Mg4AsPN6 (space group #8) by r2SCAN+D3(BJ) => volume 11.2 Å³ per atom
InSiTe3 (space group #162), under uniaxial strain of -2.4% in the [1-100] direction by HSE06+D3 => volume 31.0 Å³ per atom